Calculated properties

When the Al_Hf–Si_Hf center in HfZrO₄ (space group Pc) (polar orthorhombic phase, Hf and Zr in alternate (001) planes, charge 0, spin 1/2, about C1 symmetry, nucleus: O with 2 Hf at 2.04 to 2.13 Å and 1 Zr at 2.15 Å, 4.85 Å from the atom with the most spin) is calculated with PBEsol on HSE06 geometries (remark: a lower, rearranged state exists), the isotropic ¹⁷O hyperfine coupling a is -3.50 MHz, the axial ¹⁷O hyperfine coupling b (A∥ = a + 2b) is -5.38 MHz, the quadrupole coupling eQVzz/h of ¹⁷O is 0.89 MHz and the net spin on the atom (in its Voronoi cell) is 0.034 electrons.
We ran PBEsol on HSE06 geometries on the B_Mg–Na_Mg center in B1 MgO (charge -1, spin 1/2, about Cs symmetry, nucleus: O with 1 B at 1.57 Å and 5 Mg at 2.08 to 2.32 Å, 1.57 Å from the atom with the most spin) and found that its isotropic ¹⁷O hyperfine coupling a is -75.7 MHz, its axial ¹⁷O hyperfine coupling b (A∥ = a + 2b) is -4.13 MHz, its quadrupole coupling eQVzz/h of ¹⁷O is -4.23 MHz and its net spin on the atom (in its Voronoi cell) is 0.037 electrons.
We ran r²SCAN on HSE06 geometries on Rh_Ge in tetragonal GeO₂ (charge 0, spin 1/2, about D2h symmetry, nucleus: O with 3 Ge at 1.88 to 1.91 Å, 3.93 Å from the atom with the most spin, mean of 8 alike) (remark: in a test radical the isotropic part was over 25% off the all-electron value) and found that its isotropic ¹⁷O hyperfine coupling a is -0.80 MHz and its axial ¹⁷O hyperfine coupling b (A∥ = a + 2b) is -0.73 MHz.
When the Li_Ga–Liᵢ center in β-Ga₂O₃ (space group C2/m) (charge 0, spin 1/2, on the Ga site with 4 O at a mean 1.84 Å, about C1 symmetry, nucleus: O with 3 Ga at 1.85 to 1.99 Å, 2.5 Å from the atom with the most spin) is calculated with DD-PBE0 on HSE06 geometries (remark: a lower, rearranged state exists), the isotropic ¹⁷O hyperfine coupling a is -33.5 MHz, the axial ¹⁷O hyperfine coupling b (A∥ = a + 2b) is -22.4 MHz, the quadrupole coupling eQVzz/h of ¹⁷O is 3.50 MHz and the net spin on the atom (in its Voronoi cell) is 0.126 electrons.
We ran r²SCAN on HSE06 geometries on the Sn_Hf–Y_Hf center in monoclinic HfO₂ (space group P2₁/c) (charge 0, spin 1/2, about C1 symmetry, nucleus: O with 1 Sn at 2.01 Å, 1 Hf at 2.10 Å, 1 O at 2.23 Å and 1 Y at 2.39 Å, 2.23 Å from the atom with the most spin) (remark: in a test radical the isotropic part was over 25% off the all-electron value) and found that its isotropic ¹⁷O hyperfine coupling a is -56.2 MHz and its axial ¹⁷O hyperfine coupling b (A∥ = a + 2b) is -56.0 MHz.
When the Al_Zr–C_O center in monoclinic ZrO₂ (space group P2₁/c) (charge 0, spin 1/2, on the O site with 3 Zr at a mean 2.09 Å, about C1 symmetry, nucleus: O with 3 Zr at 2.03 to 2.17 Å, 2.98 Å from the atom with the most spin) is calculated with HSE06 (remark: this charge is never the stable one), the isotropic ¹⁷O hyperfine coupling a is -7.21 MHz, the axial ¹⁷O hyperfine coupling b (A∥ = a + 2b) is -2.52 MHz, the quadrupole coupling eQVzz/h of ¹⁷O is 0.71 MHz, the field-gradient asymmetry η is 0.40, the net spin on the atom (in its Voronoi cell) is 0.020 electrons and the net s spin on the atom (in its PAW sphere) is 0.001 electrons.
We ran r²SCAN on HSE06 geometries on Mg on Al's site next to Y on Al's site in α-Al2O3 (space group R-3c) (charge +1, spin 1, about C1 symmetry, nucleus: O with 3 Al at 1.89 to 1.95 Å, 1 O at 2.16 Å and 1 Mg at 2.41 Å, 2.76 Å from the atom with the most spin) (remark: in a test radical the isotropic part was over 25% off the all-electron value) and found that its isotropic ¹⁷O hyperfine coupling a is -43.7 MHz and its axial ¹⁷O hyperfine coupling b (A∥ = a + 2b) is -44.3 MHz.
We ran DD-PBE0 on HSE06 geometries on the Zr_Y–Zr_Y center in cubic Y₂O₃ (charge -1, spin 1/2, on the Y site with 6 O at a mean 2.28 Å and the Y site with 6 O at a mean 2.28 Å, about C1 symmetry, nucleus: O with 1 Zr at 2.16 Å and 3 Y at 2.25 to 2.32 Å, 2.16 Å from the atom with the most spin) and found that its isotropic ¹⁷O hyperfine coupling a is -6.82 MHz, its axial ¹⁷O hyperfine coupling b (A∥ = a + 2b) is -3.73 MHz, its quadrupole coupling eQVzz/h of ¹⁷O is -0.84 MHz and its net spin on the atom (in its Voronoi cell) is 0.059 electrons.